crystal, space group, measured, functional, result
VFeCoGe, "F-43m, #216", -, r2SCAN, density of states at the Fermi energy 0.30 per eV per atom
Ag₂Au₃, "C2/m, #12", -, r2SCAN, density of states at the Fermi energy 0.24 per eV per atom
Ni₅AgGa₄, "P4/mmm, #123", -, r2SCAN, mean atoms-in-molecules (AIM) basin volume for Ni 12.0 Å³; mean atoms-in-molecules (AIM) basin volume for Ag 16.0 Å³; mean atoms-in-molecules (AIM) basin volume for Ga 11.7 Å³
MnPdCu₁₄, "Amm2, #38", -, r2SCAN, smallest copper–copper separation d_min 2.51 Å; Mn–Cu nearest-neighbor distance 2.55 Å; Pd–Cu nearest-neighbor distance 2.55 Å
CaZr₂TeO₈, "Cmmm, #65", -, r2SCAN, mean atomic volume 13 A^3/atom
TiNbCu₂Ge₄, "P4mm, #99", -, r2SCAN, mean imaginary dielectric constant ε₂ due to interband transitions at wavelengths of 800 to 2500 nm 31
LuZn₁₂, "I4/mmm, #139", -, r2SCAN, mean atoms-in-molecules (AIM) basin volume for Lu 15.8 Å³; mean atoms-in-molecules (AIM) basin volume for Zn 14.8 Å³
Sc₃Al, "P6₃/mmc, #194", -, r2SCAN, interband part of Im ε(ω) at a photon energy of 0.5 eV 28; interband part of Im ε(ω) at a photon energy of 0.75 eV 28; interband part of Im ε(ω) at a photon energy of 1 eV 31; interband part of Im ε(ω) at a photon energy of 1.25 eV 34; interband part of Im ε(ω) at a photon energy of 1.5 eV 23; interband part of Im ε(ω) at a photon energy of 2 eV 16
SrZrPd₆, "P4/mmm, #123", -, r2SCAN, mean imaginary dielectric constant ε₂ due to interband transitions at wavelengths of 800 to 2500 nm 13
RaNiIO₆, "P312, #149", -, r2SCAN, valence band effective density of states N_v at 300 K 1.8e+20 cm⁻³; energy separation to the next valence band of the same spin 0.88 eV; separation of the valence-band edges of the two spin channels 0.58 eV
Au₅InGa, "P4/mmm, #123", -, r2SCAN, density of states at the Fermi energy 0.30 per eV per atom
Mn₂Pt₈P, "P4/mmm, #123", -, r2SCAN, interband part of Im ε(ω) at a photon energy of 0.5 eV 76; interband part of Im ε(ω) at a photon energy of 0.75 eV 45; interband part of Im ε(ω) at a photon energy of 1 eV 36; interband part of Im ε(ω) at a photon energy of 1.25 eV 30; interband part of Im ε(ω) at a photon energy of 1.5 eV 32; interband part of Im ε(ω) at a photon energy of 2 eV 27
Cu6OF11, P1, -, r2SCAN, bulk modulus B 93 GPa
CaAg₃Ga₂, "P6/mmm, #191", -, r2SCAN, Ag–Ga nearest-neighbor distance 2.69 Å; Ca–Ga nearest-neighbor distance 3.27 Å
Pd₅AgAu₆, "Cmmm, #65", -, r2SCAN, calculated band gap with SOC 0.00 eV
MnZr₂TiS₆, "R3, #146", -, r2SCAN, bulk modulus B 82 GPa
MgAg₄Au, "C2/m, #12", -, r2SCAN, (ρλ)_max (worst transport axis) 11.4 ×10⁻¹⁶ Ω m²
LiNdP₄N₈, "Pnma, #62", -, r²SCAN shifted to the HSE06 gap, long-wavelength refractive index 2.04; ε_∞ 4.17; n at 589 nm 2.08; optical anisotropy Δn in the long-wavelength limit 0.024; birefringence Δn at 589 nm 0.028; Abbe coefficient 41
SrAg4Si2, Cmmm, -, r2SCAN, "optical dielectric constant (real part, 633 nm) -4.2; absorptive part ε_2 of the complex permittivity for 633 nm light 10"
KBa₂P₅O₁₅, "Pc, #7", -, r²SCAN shifted to the HSE06 gap, absorption threshold for vertical transitions at α = 1 μm⁻¹ 7.97 eV; calculated optical absorption onset relative to E_g 0.84 eV; absorption threshold for vertical transitions at α = 10 μm⁻¹ 8.90 eV; direct optical absorption coefficient α at λ = 589 nm 0.00 per μm; photovoltaic efficiency limit of a 0.5 μm film from direct optical transitions 0.0 %
Ta2V4W5, P-1, -, r2SCAN, heat of formation 0.0 eV/atom
KBeScSe₃, "Cmcm, #63", -, r2SCAN, E(VB) − E(VB−1) 0.12 eV
YPSe3S, P-1, -, r²SCAN+rVV10 shifted to the HSE06 gap, long-wavelength refractive index 2.47; ε_∞ 6.10; n at 589 nm 2.64; optical anisotropy Δn in the long-wavelength limit 0.180; birefringence Δn at 589 nm 0.231; absorption threshold for vertical transitions at α = 1 μm⁻¹ 2.61 eV
La2RhAgBi4, P-4m2, -, r²SCAN+rVV10, density of states at the Fermi energy 0.61 per eV per atom
SrCd₂Ge₂, "I4/mmm, #139", "density = 6.28 g/cm³ (ThCr2Si2 type, X-ray density, X-ray diffraction)", r2SCAN, G 16.8 GPa; modulus of elasticity in tension 45.7 GPa; Poisson's ratio 0.36; crystallographic density D_x 6.35 g/cm^3; bulk modulus −V(∂P/∂V) 54.3 GPa; A_U 1.4
La12Co6Ge, Im-3, -, r2SCAN, net magnetization 0.0 Bohr magnetons per atom
C₆H₅Cu₂N₅, "P2₁/c, #14", -, r²SCAN+rVV10, energy above the convex hull 219 meV per atom; cohesive energy E_c 4.95 eV/atom; crystallographic density D_x 2.32 g/cm^3
Mn₅Sn(PO₄)₆, "P1, #1", -, r²SCAN+U, width of the fully spin-polarized energy window below the VBM 0.55 eV; width of the fully spin-polarized energy window above the CBM 0.45 eV
Pb₂(HF₂)F₃, "Cmcm, #63", -, r²SCAN+rVV10, mean atoms-in-molecules (AIM) basin volume for Pb 24.1 Å³; mean atoms-in-molecules (AIM) basin volume for H 0.9 Å³; mean atoms-in-molecules (AIM) basin volume for F 17.4 Å³
Sr₇SiN₆, "Pbcn, #60", -, r2SCAN, heat of formation -0.9 eV/atom
MgCd₂ZnTe₄, "I-4, #82", -, r²SCAN+rVV10, average net Bader charge per Mg atom 1.60 e; average net Bader charge per Cd atom 0.61 e; average net Bader charge per Zn atom 0.62 e; average net Bader charge per Te atom -0.86 e
Ti₆IrZn₅, "Cmmm, #65", -, r2SCAN, intensity reflection coefficient at 450 nm 50 %; intensity reflection coefficient at 550 nm 55 %; intensity reflection coefficient at 633 nm 58 %; intensity reflection coefficient at 650 nm 59 %